First-principles data

DFT (PBEsol) gives the TaPbSe₂(11-20) surface in P-6m2 (8.5 Å thick layer) (remark: doubtful) a density of states within about 0.2 eV of the Fermi energy of 0.459 states/eV per atom.
DFT-LDA predicts that a sheet of HfTe2 in P-3m1 (1 layer) has a density of states within about 0.2 eV of the Fermi energy of 0.316 states/eV per atom.
WC gives a two-dimensional (2D) nanosheet of InSb in P4/nmm (4-layer stack) (remark: doubtful: the k-mesh, or the interpolation on it, may be too coarse) a density of states within about 0.2 eV of the Fermi energy of 0.217 states/eV per atom.
DFT (PBE) predicts that the L10 PdPt(101) surface (11.2 Å thick layer) has a density of states within about 0.2 eV of the Fermi energy of 1.937 states/eV per atom.
DFT-LDA predicts that the beta-CoAl(110) surface (10.0 Å thick layer) has a density of states within about 0.2 eV of the Fermi energy of 0.560 states/eV per atom.
r2SCAN+rVV10 predicts that HfSnS₂Se₂ in P2/m (remark: doubtful) has a density of states within about 0.2 eV of the Fermi energy of 0.081 states/eV per atom.
DFT (PBE) predicts that the antifluorite Mg₂Pb(111) surface (4.0 Å thick layer) (remark: doubtful) has a density of states within about 0.2 eV of the Fermi energy of 0.194 states/eV per atom.
rVV10 predicts that a two-dimensional (2D) nanosheet of NiGaS₂Br₂ in Pmm2 (1 ML) (remark: doubtful) has a density of states within about 0.2 eV of the Fermi energy of 0.430 states/eV per atom and a largest atomic spin magnetic moment of 0.095 μ_B.
DFT (PBE) predicts that YPdGe in F-43m has a density of states within about 0.2 eV of the Fermi energy of 1.136 states/eV per atom and an average Fermi velocity of 2.594 10⁵ m/s.
vdW-DF predicts that the L12 Fe₃Pd(111) surface in Pm-3m (6.4 Å thick layer) has a density of states within about 0.2 eV of the Fermi energy of 1.277 states/eV per atom, a DOS spin polarization near E_F of -67.39 % and a largest atomic spin magnetic moment of 2.883 μ_B.
DFT-LDA gives the Ti₃CN₂(10-10) surface in P-3m1 (10.5 Å thick layer) a density of states within about 0.2 eV of the Fermi energy of 0.420 states/eV per atom.
DFT (PBEsol) predicts that the Ti₂CoCu(010) surface in P2₁/m (9.0 Å thick layer) has a density of states within about 0.2 eV of the Fermi energy of 0.983 states/eV per atom.
DFT (r2SCAN) predicts that the CoNiSi₂(010) surface in Pmn2₁ (5.2 Å thick layer) has a density of states within about 0.2 eV of the Fermi energy of 0.927 states/eV per atom.
DFT (PBE) predicts that the α-Co(0001) surface in P6₃/mmc (5.9 Å thick layer) has a density of states within about 0.2 eV of the Fermi energy of 1.139 states/eV per atom, a DOS spin polarization near E_F of -73.76 % and a largest atomic spin magnetic moment of 1.799 μ_B.
DFT (PBEsol) gives the YGa₂(11-20) surface in P6/mmm (8.5 Å thick layer) (remark: doubtful) a density of states within about 0.2 eV of the Fermi energy of 0.771 states/eV per atom.
DFT (PBEsol) gives the InBi(100) surface in P4/nmm (7.3 Å thick layer) (remark: doubtful) a density of states within about 0.2 eV of the Fermi energy of 0.507 states/eV per atom.
DFT (PBEsol) gives a (010) surface slab of WMo₂ (~9 Å thick ({110} of the parent cubic lattice), outermost Mo replaced by Re) a density of states within about 0.2 eV of the Fermi energy of 0.929 states/eV per atom.
PBE+D3(BJ) gives a two-dimensional (2D) nanosheet of NbWTe₄ in Cm (2-layer stack) a density of states within about 0.2 eV of the Fermi energy of 0.546 states/eV per atom.
DFT (r2SCAN) predicts that the (11-20) surface of PdTe2 in P-3m1 (10.1 Å film) has a density of states within about 0.2 eV of the Fermi energy of 0.460 states/eV per atom.
DFT (PBEsol) gives a (0001) surface slab of Mg₃Sn (≈13 Å thick, Mg → Cd substitution at the outermost Mg sites) a density of states within about 0.2 eV of the Fermi energy of 0.335 states/eV per atom.
DFT (PBEsol) predicts that the L10 NiFe(110) surface (10.5 Å thick layer) has a density of states within about 0.2 eV of the Fermi energy of 0.886 states/eV per atom, a DOS spin polarization near E_F of -57.72 % and a largest atomic spin magnetic moment of 2.911 μ_B.
DFT (PBEsol) predicts that a (11-20) film of CaAlSi (about 10 Å thick (on the ordered crystal's own axes), with Sr for the outermost Ca) has a density of states within about 0.2 eV of the Fermi energy of 0.437 states/eV per atom.
DFT (r2SCAN) gives W₂MoSi₆ in Fmmm (remark: doubtful) a density of states within about 0.2 eV of the Fermi energy of 0.069 states/eV per atom.
DFT (PBE) gives the MgPb(001) surface in Pmma (16.0 Å thick layer) a density of states within about 0.2 eV of the Fermi energy of 0.460 states/eV per atom.